DFT results

Q: What does LDA give for NaCrSe2 in R-3m, #166?
A: The largest on-site spin moment is 2.888 μB.
As measured, it has an ordered moment of 2.3 μB (for Cr, neutron diffraction).

Task: estimate the HSE06 result for Ga3PO7 in R3m, #160.
Answer: calculated band gap E_g 5.39 eV

Q: What does LAK give for LaAsTe in Pnma, #62 ((001) in-plane biaxial strain of +3.6%)?
A: The calculated band gap E_g is 0.16 eV.

Task: estimate the PET-OMat-S (machine-learned potential) result for cubic SrTiO3 in Pm-3m, #221.
Answer: lowest ω_opt(Γ) (< 0 if imaginary) -129.2 1/cm

Task: estimate the HSE06@PBE result for LiIO3 in P63 (+1% biaxial strain in the (0001) plane).
Answer: calculated E_g^dir 5.177 eV

Task: estimate the PBEsol result for InAl2P2As in Imm2, #44 (remark: doubtful).
Answer: static relative permittivity 12.2

Q: What does PW91 give for Nb3Ti2N5 in I4/mmm, #139?
A: The average volume per atom is 10.5 Å³ per atom.

Q: What does revPBE give for InGaAlP3 in Imm2 (+3% biaxial strain in the (001) plane)?
A: The calculated E_g^dir is 1.116 eV.

Q: What does HSE06@PBE give for In4GeO8 in C2/m, #12?
A: The calculated band gap E_g is 2.63 eV.

Q: What does PBE give for WGe2 in I4/mmm (at 3 GPa)?
A: The calculated band gap E_g is 0.00 eV.

Q: What does PBEsol give for CoNiO2 in R-3m, #166 (uniaxially strained by +1.5% along [0001], zero transverse strain)?
A: The magnetization M is 0.25 μ_B/atom.

Q: What does PBE give for ordered Sn0.5Ge0.25Si0.25O2 in Pmmm, #47?
A: The hole eff. mass (directional harmonic avg.) is 1.696 mₑ.

Task: estimate the PET-MAD-S 1.6 (machine-learned potential) result for BiTaSe4 in Cmmm, #65.
Answer: average volume per atom 28.1 Å³ per atom

Task: estimate the MACE-MPA-0 (machine-learned potential) result for Ta2NbWC4 in P-6m2, #187 ((0001) in-plane biaxial strain of -3%).
Answer: strain energy 42.18 meV per atom and average in-plane stress (tensile positive) -21.78 GPa

Q: What does LDA give for Ge4Se3S in P-1?
A: The hole eff. mass (directional harmonic avg.) is 0.309 mₑ and the total-energy difference E − E(ordered Pm) is -0.371 meV per atom.

Q: What does PBEsol give for Cu2NiPbS4 in I-4, #82 (-1.6% strain applied along the [001] axis)?
A: The average volume per atom is 19.1 Å³ per atom.

Task: estimate the PBEsol result for ordered AlP0.75As0.25 in Amm2, #38.
Answer: hole eff. mass (directional harmonic avg.) 0.318 mₑ, modulus of rigidity (Hill average) 44.22 GPa, Hill Young's modulus E_H 112.7 GPa, ν_H 0.274 and empirically predicted hardness H_V 6.677 GPa

Q: What does PBEsol give for Hf5CN4 in R-3m, #166 ((0001) in-plane biaxial strain of +2%)?
A: The lattice strain perpendicular to the (0001) planes is -1.474 %.

Task: estimate the PBEsol result for GaZnInO4 in R3m, #160 (remark: doubtful).
Answer: hole eff. mass (directional harmonic avg.) 1.019 mₑ

Q: What does PBE give for auricupride (AuCu3) (remark: doubtful)?
A: The average band velocity magnitude at E_F is 8.376 10⁵ m/s.

Q: What does r2SCAN give for ordered Hf0.125Ti0.875Si in Fmmm, #69 ((100) in-plane biaxial strain of +1%)?
A: The average volume per atom is 15.0 Å³ per atom.

Task: estimate the PBE+U result for Ba4CrO6 in R-3c, #167.
Answer: largest on-site spin moment 2.190 μB

Q: What does PBEsol give for a nanosheet of Hg3Ga3Se2STe3 (in the In3Ga3Se2STe3 lattice) (remark: doubtful)?
A: The electron work function is 5.57 eV.

Task: estimate the CHGNet 0.3.0 (machine-learned potential) result for FeMn2CSn in P4/mmm, #123.
Answer: average volume per atom 11.9 Å³ per atom

Q: What does PBE0 give for InBAl2P4 in Pm (on the lattice of InBAl2As4)?
A: The calculated band gap E_g is 2.33 eV.

Q: What does PBE give for a nanosheet of ordered In0.5Ga0.5S0.5Se0.5 (uniaxial ΔL/L_0 = +1.2% along the in-plane direction orthogonal to a shortest lattice vector)?
A: The calculated E_g^dir is 1.300 eV.

Q: What does HSE06@PBE give for a nanosheet of ordered MoSe0.5S1.5 (uniaxial Δa/a_0 = -0.8%, with a the shortest lattice vector)?
A: The ionization potential (IP) is 5.82 eV.

Task: estimate the r2SCAN result for MgNi2Ga in Fm-3m, #225.
Answer: average volume per atom 12.5 Å³ per atom

Task: estimate the r2SCAN result for Sr2BiTaO6 in Pmm2, #25 (under an applied pressure of 2 GPa).
Answer: average volume per atom 16.3 Å³ per atom

Q: What does r2SCAN+rVV10 give for TaSbO5 in I4mm, #107 (remark: doubtful)?
A: The hole eff. mass (directional harmonic avg.) is 1.429 mₑ.

Q: What does MACE-MPA-0 (machine-learned potential) give for Ca2TiRuO6 in P4/mmm, #123?
A: The lowest ω_opt(Γ) (< 0 if imaginary) is -94.10 1/cm.

Q: What does SCAN give for ordered Sn0.5Si0.5O2 in Pmma, #51 (in the GeSiO4 lattice)?
A: The calculated E_g^dir is 4.358 eV.